Computed values

r²SCAN+rVV10 run on OH–Si(111) with one OH on every atop site, band of the O-H stretch of OH bonded to Si (5 modes per cell) at the reacting site before the step O-H* + MoO2Cl2 → O-MoO2Cl* + HCl, 1.2 nm² cell (remark: not checked against measurements; an idealized termination) finished: infrared intensity (per cell, field normal to the surface) = 79 km/mol